DFT results

formula & symmetry & case & method & remark & result \\
\hline
monoclinic O2Zr & P21/c & Si(Zr), net magnetization 1 μB (q = +1), 0 μB (q = 0), metastable geometry for q = 0 & DD-r²SCAN & it has rearranged away from the named sites; such values missed their lab check & vertical PL energy, conduction band electron captured by the defect at q = +1 2.98 eV; vertical photoionisation energy for electron release from charge state 0 5.90 eV \\
As substituting for one Si atom at a depth of 0.4 Å in Si-terminated NbSi2(10-12) & - & - & BEEF-vdW on rescaled rev-vdW-DF2 geometries & the same calculation in rev-vdW-DF2 missed its lab check on pure metals & ΔE for host + AsH3(g) → host with As in place of one Si + 3/2 H2(g) + Si(s) -1.56 eV; segregation energy ΔE_seg referenced to a like site 4.1 Å beneath the surface (negative values favour this site) -1.22 eV \\
gas-phase ion-pair formation e⁻ + Zn(allyl)Cl → Zn(allyl)⁺ + Cl⁻ + e⁻ & - & - & ωB97M-V//ωB97X-D3(BJ) & not checked against measurements & thermodynamic energy threshold E_thr at 0 K 8.00 eV \\
P_Rh defect 4.3 Å beneath the Al/Rh-terminated (110) surface of RhAl & - & - & rev-vdW-DF2 & - & h_P above the clean-surface top atomic plane -3.90 angstrom; shift of P from its lattice site 0.52 angstrom; closest phosphorus–aluminum contact distance 2.43 angstrom; closest phosphorus–rhodium contact distance 2.60 angstrom; partial charge on P from Bader analysis -1.20 e; maximum displacement of the host atoms 0.33 angstrom \\